Relaxed structures from a DFT study of interstitial H in amorphous Al-Sn-Zn oxide (Al:Sn:Zn = 1:2:4)

They can include metastable forms and reference structures, such as a clean host or a free molecule. Learned potentials proposed many of the starting structures, and made any amorphous part.

A periodic cell (Al10HO95Sn20Zn40, charge -1), relaxed in HSE06:
166
Lattice="12.7325 0 0 0 12.7325 0 0 0 12.7325" pbc="T T T"
Zn 11.732 0.678 0.016
O 12.327 6.408 0.028
Sn 5.907 8.377 0.015
Sn 9.094 8.938 0.116
Zn 5.179 0.872 0.185
O 8.096 4.224 0.2
O 11.585 11.488 0.291
Zn 1.23 5.435 0.461
O 7.898 1.302 0.646
O 5.172 2.741 0.799
Zn 0.604 10.788 0.817
O 4.338 9.277 0.897
O 10.495 1.797 1.06
O 6.182 6.779 1.061
Zn 2.442 1.403 1.206
O 0.474 1.532 1.216
Zn 7.894 5.871 1.194
O 7.332 9.344 1.177
Zn 7.042 3.07 1.348
Zn 2.586 8.491 1.31
O 0.381 8.883 1.298
Zn 4.47 11.035 1.443
Zn 4.819 5.554 1.543
O 3.949 0.123 1.571
Sn 11.974 3.235 1.615
O 8.686 11.669 1.577
O 10.577 4.678 1.759
O 10.034 9.062 1.86
Zn 10.595 10.887 1.972
O 0.727 4.523 2.123
Sn 9.138 0.839 2.228
O 1.296 11.682 2.296
O 2.949 2.848 2.444
Al 7.495 10.634 2.391
O 3.277 5.948 2.572
O 5.991 11.371 2.623
O 6.051 4.445 2.699
Zn 0.055 0.476 2.948
O 8.318 2.64 2.906
Zn 4.774 2.926 2.93
O 10.862 12.515 2.962
Sn 0.071 7.777 3.082
O 8.211 6.203 3.181
O 2.235 8.858 3.232
Zn 9.052 8.14 3.343
O 11.825 2.332 3.374
Zn 10.02 5.302 3.432
Zn 4.799 12.658 3.43
Sn 2.248 4.401 3.464
O 8.22 9.902 3.84
O 5.594 1.542 4.044
Al 6.899 5.306 3.983
O 10.623 7.158 4.005
Sn 1.487 10.704 4.037
O 8.54 0.348 4.135
Zn 3.071 7.24 4.083
O 12.449 9.578 4.117
O 3.595 11.282 4.184
Sn 7.429 2.006 4.552
O 1.7 5.934 4.663
O 0.46 12.317 4.713
Zn 10.457 0.118 4.848
O 3.891 3.871 4.836
O 1.36 3.052 4.882
O 10.439 4.363 5.048
O 5.837 6.254 4.969
H 10.548 7.314 4.953
Sn 12.076 3.214 5.081
O 7.202 3.981 5.23
O 3.925 8.101 5.613
Zn 11.306 9.813 5.615
Sn 4.053 10.078 5.671
Sn 8.241 10.349 5.768
O 11.474 1.504 5.909
O 9.574 8.734 5.883
O 6.17 9.504 5.858
O 2.045 10.168 5.951
Zn 5.359 4.431 6.13
O 10.03 11.388 6.111
Sn 2.955 2.785 6.215
Zn 0.489 0.323 6.435
O 8.01 1.738 6.41
Zn 1.249 5.788 6.46
Sn 5.638 7.486 6.517
O 2.331 0.997 6.741
O 12.505 4.373 6.682
O 7.145 11.757 6.721
Zn 10.693 5.098 6.846
O 4.77 2.64 7.129
Zn 8.148 3.568 7.085
O 7.473 6.771 7.229
Zn 0.952 9.27 7.24
O 12.07 10.292 7.314
O 4.542 11.122 7.275
O 2.31 4.294 7.404
Al 7.883 0.39 7.509
Zn 10.601 1.772 7.598
O 4.946 5.822 7.574
O 1.086 7.32 7.554
O 10.619 6.737 7.747
Sn 9.028 7.907 7.65
O 7.973 9.622 7.722
Al 6.192 10.326 7.712
Zn 3.463 12.591 7.816
O 9.931 3.564 7.873
Al 10.848 11.532 7.892
O 12.087 0.222 8.114
O 9.532 0.256 8.149
O 5.373 8.699 8.133
Zn 0.646 3.65 8.241
O 6.847 3.856 8.422
Zn 3.545 5.033 8.719
Zn 6.576 5.751 8.725
O 7.156 1.034 8.958
Sn 5.625 2.387 9.014
O 2.201 9.176 9.1
Al 1.543 7.509 9.206
O 1.19 2.119 9.332
O 10.132 10.697 9.284
O 1.996 12.416 9.29
O 4.586 0.583 9.359
O 6.447 10.878 9.414
Al 0.33 0.4 9.596
O 9.15 8.024 9.641
O 3.846 3.383 9.744
O 12.265 4.244 9.682
Zn 11.133 6.987 9.659
Zn 4.408 9.047 9.71
Zn 10.286 4.103 9.766
O 2.748 6.416 9.877
Zn 8.216 9.948 9.861
Zn 8.904 1.071 9.971
Zn 2.904 1.45 10.054
O 0.115 7.669 10.197
Sn 1.916 10.714 10.318
O 12.685 11.451 10.325
Al 5.343 11.918 10.301
O 7.203 5.827 10.469
O 3.932 10.816 10.52
O 9.08 2.877 10.637
O 10.008 5.781 10.69
Al 8.507 6.873 10.918
O 5.949 2.793 10.982
O 12.528 1.223 11.097
Sn 0.398 3.129 11.077
Zn 7.446 4.019 11.061
Sn 10.812 11.057 11.124
O 4.626 7.896 11.249
O 9.848 0.139 11.349
Al 3.435 6.632 11.503
O 7.457 8.392 11.462
O 8.862 10.558 11.712
Sn 4.133 3.387 11.838
O 11.018 9.077 11.806
O 6.081 12.312 11.837
O 1.946 3.997 11.941
O 3.285 1.551 11.966
O 1.434 9.835 11.991
Sn 0.11 8.174 12.165
O 4.275 5.298 12.288
O 11.751 3.666 12.384
Zn 8.027 12.309 12.365
Zn 9.305 2.651 12.534
O 2.159 7.169 12.606
Zn 10.646 5.513 12.664
O 9.096 6.941 12.717

A periodic cell (Al10HO95Sn20Zn40, charge -1), relaxed in r2SCAN:
166
Lattice="12.7325 0 0 0 12.7325 0 0 0 12.7325" pbc="T T T"
O 9.056 6.936 0.062
Sn 5.826 8.405 0.147
Sn 8.995 8.926 0.121
Zn 5.109 0.647 0.217
O 7.957 4.26 0.214
O 11.682 11.449 0.223
Zn 1.138 5.276 0.456
O 7.956 1.318 0.603
O 12.09 6.804 0.669
Zn 0.765 10.848 0.741
O 5.156 2.555 0.846
O 10.547 1.842 0.933
O 4.253 9.186 1.103
Zn 2.467 1.37 1.23
O 0.497 1.528 1.197
O 6.145 6.82 1.223
O 7.348 9.37 1.234
Zn 6.973 3.029 1.343
Zn 7.825 5.877 1.26
O 0.601 8.919 1.379
O 3.9 0.049 1.647
Sn 11.994 3.217 1.6
O 10.447 4.532 1.619
Zn 4.763 5.578 1.618
Zn 2.691 8.07 1.62
O 8.697 11.674 1.554
O 10.27 9.133 1.712
Zn 10.606 11.014 1.858
Zn 4.192 10.837 2.006
Sn 9.168 0.896 2.196
O 0.625 4.614 2.209
O 1.284 11.692 2.3
O 2.904 2.979 2.352
Sn 11.868 8.04 2.413
Al 7.514 10.657 2.441
O 3.177 6.132 2.562
O 5.988 4.44 2.703
O 5.999 11.357 2.719
Zn 0.07 0.492 2.938
O 8.311 2.69 2.874
Zn 4.715 2.918 2.924
O 10.877 12.582 2.888
Zn 9.951 5.156 3.332
O 8.173 6.165 3.297
O 11.795 2.327 3.365
O 2.463 8.961 3.364
Zn 4.887 0.012 3.451
Sn 2.191 4.465 3.492
O 10.768 6.971 3.57
O 8.3 9.845 3.808
Zn 9.037 7.908 3.856
O 12.317 9.449 3.911
Al 6.801 5.298 4.026
Sn 1.381 10.594 3.99
O 8.588 0.382 4.114
O 5.603 1.618 4.078
O 3.621 11.314 4.08
Zn 2.92 7.288 4.28
Sn 7.471 2.04 4.565
O 1.552 5.981 4.651
O 0.291 12.204 4.68
Zn 10.52 0.056 4.82
O 3.815 3.887 4.819
O 1.279 3.08 4.896
O 5.668 6.235 4.941
O 10.265 4.285 5.003
Sn 11.977 3.252 5.089
O 7.145 3.987 5.261
Zn 11.314 9.644 5.547
Sn 4.045 10.086 5.59
O 9.589 8.57 5.671
O 3.803 8.11 5.786
O 6.129 9.46 5.826
Sn 8.291 10.244 5.768
O 11.475 1.49 5.903
O 2.017 10.246 5.92
O 10.082 11.307 6.059
Sn 2.895 2.769 6.214
Zn 5.304 4.409 6.157
Zn 0.495 0.27 6.378
O 7.987 1.735 6.442
Zn 1.121 5.789 6.458
Sn 5.561 7.449 6.548
O 2.335 0.921 6.642
O 12.307 4.51 6.67
O 7.214 11.682 6.737
Zn 10.409 5.234 6.781
O 4.728 2.632 7.121
Zn 8.155 3.597 7.096
O 7.335 6.709 7.193
Zn 1.064 9.224 7.237
O 12.133 10.261 7.207
O 4.565 11.1 7.225
O 2.202 4.265 7.397
Al 7.918 0.349 7.516
Sn 9.206 7.511 7.519
Zn 10.612 1.778 7.603
O 4.864 5.754 7.598
O 1.198 7.29 7.568
O 8.062 9.405 7.605
Al 6.224 10.254 7.668
Al 10.883 11.524 7.807
Zn 3.498 12.572 7.753
O 9.938 3.551 7.896
H 11.44 8.959 8.018
O 9.584 0.218 8.114
O 12.134 0.178 8.072
O 11.165 8.018 8.132
Zn 0.498 3.651 8.159
O 5.386 8.678 8.182
O 6.859 3.83 8.456
Zn 3.493 4.935 8.721
Zn 6.545 5.741 8.717
O 7.228 1.01 8.989
Sn 5.649 2.344 9.01
O 2.13 9.132 9.117
Al 1.575 7.418 9.246
O 10.221 10.637 9.208
O 2.053 12.421 9.249
O 4.642 0.528 9.312
O 1.223 2.113 9.251
O 6.56 10.841 9.35
Al 0.372 0.408 9.55
O 8.945 7.919 9.616
Zn 8.325 9.85 9.641
O 12.26 4.212 9.681
Zn 10.294 4.257 9.731
O 3.868 3.308 9.756
Zn 4.521 8.953 9.797
O 2.819 6.351 9.906
Zn 8.973 1.136 9.981
Zn 2.952 1.416 10.023
Zn 11.006 7.542 10.021
Al 5.446 11.874 10.244
Sn 2.004 10.715 10.287
O 0.027 11.464 10.31
O 0.256 7.356 10.399
O 7.136 5.775 10.488
O 4.025 10.766 10.472
O 9.159 2.947 10.672
O 10.062 5.886 10.774
O 5.98 2.712 11.005
Sn 0.51 3.135 11.013
Zn 7.429 3.977 11.026
Al 8.406 6.846 10.956
O 12.531 1.266 11.054
Sn 10.879 11.006 11.06
O 9.899 0.097 11.309
O 4.533 7.881 11.388
Al 3.435 6.514 11.557
O 7.36 8.344 11.565
O 11.175 8.971 11.616
O 8.942 10.49 11.651
O 6.16 12.288 11.79
Sn 4.18 3.3 11.885
O 2.084 3.977 11.9
O 3.287 1.448 11.958
O 1.532 9.842 11.986
Sn 0.314 8.158 12.206
Zn 8.08 12.309 12.303
O 4.343 5.235 12.374
O 12.185 4.04 12.465
Zn 9.247 2.786 12.592
Zn 11.732 0.652 12.669
Zn 10.661 5.586 12.686
O 2.078 6.987 12.658

A periodic cell (Al10HO95Sn20Zn40, charge -1), relaxed in HSE06:
166
Lattice="12.7325 0 0 0 12.7325 0 0 0 12.7325" pbc="T T T"
O 9.059 6.95 0.062
Sn 8.958 8.926 0.133
Zn 5.09 0.654 0.203
O 7.963 4.251 0.223
Sn 5.823 8.384 0.163
O 11.683 11.463 0.213
Zn 1.153 5.264 0.449
O 7.961 1.311 0.611
O 12.093 6.831 0.666
Zn 0.759 10.85 0.735
O 5.145 2.571 0.832
O 10.547 1.843 0.951
O 4.262 9.175 1.102
Zn 2.476 1.383 1.237
O 0.497 1.528 1.2
O 6.145 6.805 1.224
O 7.335 9.365 1.25
Zn 6.967 3.021 1.34
Zn 7.832 5.872 1.262
O 0.587 8.929 1.359
O 3.905 0.041 1.647
Sn 12.002 3.214 1.605
O 10.471 4.533 1.619
Zn 4.762 5.563 1.619
Zn 2.69 8.067 1.611
O 8.682 11.675 1.563
O 10.263 9.156 1.677
Zn 10.593 11.04 1.83
Zn 4.209 10.826 2.009
Sn 9.16 0.896 2.198
O 0.643 4.597 2.202
O 1.28 11.677 2.306
O 2.908 2.973 2.38
Sn 11.848 8.077 2.382
Al 7.514 10.651 2.458
O 3.176 6.113 2.564
O 5.99 4.434 2.712
O 6.002 11.346 2.73
Zn 0.066 0.481 2.944
O 8.299 2.67 2.877
Zn 4.717 2.921 2.945
O 10.862 12.593 2.889
Zn 9.982 5.179 3.325
O 8.18 6.151 3.302
O 2.431 8.947 3.349
O 11.828 2.338 3.369
Sn 2.192 4.462 3.496
O 10.767 7.008 3.539
Zn 4.882 12.728 3.454
O 8.292 9.844 3.829
Zn 9.027 7.897 3.88
O 12.308 9.456 3.893
Al 6.814 5.281 4.031
Sn 1.376 10.579 3.983
O 8.577 0.387 4.102
O 5.606 1.603 4.076
O 3.63 11.279 4.083
Zn 2.9 7.289 4.272
Sn 7.461 2.029 4.559
O 1.56 5.964 4.656
O 0.31 12.188 4.681
Zn 10.492 0.061 4.82
O 3.809 3.884 4.83
O 1.286 3.093 4.908
O 10.317 4.306 4.988
O 5.706 6.222 4.965
Sn 11.994 3.248 5.091
O 7.151 3.965 5.256
Zn 11.303 9.653 5.536
Sn 4.044 10.075 5.595
O 9.581 8.572 5.684
O 3.839 8.106 5.751
O 6.131 9.459 5.833
Sn 8.289 10.235 5.783
O 11.478 1.493 5.893
O 2.019 10.206 5.897
O 10.066 11.311 6.063
Sn 2.897 2.78 6.221
Zn 5.305 4.418 6.158
Zn 0.499 0.268 6.373
O 7.99 1.715 6.425
Zn 1.118 5.781 6.462
O 2.337 0.941 6.643
Sn 5.572 7.451 6.551
O 12.318 4.484 6.678
O 7.217 11.675 6.738
Zn 10.425 5.232 6.777
O 4.716 2.635 7.131
Zn 8.143 3.567 7.105
O 7.336 6.736 7.209
Zn 1.052 9.229 7.245
O 12.119 10.265 7.197
O 4.562 11.108 7.203
O 2.209 4.261 7.406
Al 7.913 0.344 7.512
Sn 9.211 7.51 7.532
Zn 10.597 1.781 7.578
O 4.872 5.767 7.6
O 1.193 7.284 7.572
O 8.06 9.404 7.609
Al 6.216 10.253 7.659
Al 10.885 11.53 7.806
Zn 3.5 12.581 7.75
O 9.928 3.554 7.891
H 11.429 8.974 8.017
O 9.578 0.229 8.116
O 12.135 0.179 8.071
O 11.156 8.04 8.145
Zn 0.511 3.654 8.178
O 5.363 8.687 8.167
O 6.837 3.827 8.444
Zn 3.499 4.948 8.72
Zn 6.56 5.741 8.714
O 7.215 1.018 8.971
Sn 5.641 2.348 9.009
O 2.077 9.149 9.108
Al 1.571 7.426 9.245
O 10.223 10.661 9.214
O 4.639 0.535 9.308
O 1.222 2.109 9.271
O 6.543 10.832 9.346
O 2.05 12.419 9.256
Al 0.368 0.408 9.553
O 8.943 7.925 9.623
Zn 8.338 9.859 9.626
O 12.255 4.188 9.694
Zn 10.292 4.253 9.739
O 3.872 3.313 9.756
Zn 4.572 8.969 9.82
O 2.827 6.372 9.902
Zn 8.968 1.133 9.976
Zn 2.951 1.418 10.028
Zn 11.017 7.556 10.03
Al 5.438 11.878 10.234
Sn 1.995 10.717 10.28
O 0.027 11.475 10.318
O 0.272 7.336 10.411
O 7.16 5.776 10.484
O 4.013 10.771 10.457
O 9.158 2.941 10.675
O 10.07 5.894 10.779
O 5.971 2.728 10.993
Sn 0.504 3.126 11.02
Zn 7.432 3.98 11.039
Al 8.421 6.847 10.96
O 12.521 1.27 11.052
Sn 10.883 11.008 11.062
O 9.876 0.077 11.307
O 4.542 7.88 11.399
Al 3.432 6.523 11.553
O 7.347 8.338 11.588
O 11.224 8.992 11.588
O 8.96 10.465 11.658
O 6.152 12.293 11.775
Sn 4.18 3.305 11.871
O 2.08 3.96 11.886
O 3.294 1.462 11.959
O 1.536 9.849 11.974
Sn 0.322 8.168 12.197
Zn 8.071 12.3 12.309
O 4.324 5.233 12.365
O 12.198 4.026 12.475
Zn 9.245 2.772 12.596
Zn 11.735 0.663 12.675
Zn 10.682 5.6 12.691
O 2.078 6.99 12.656
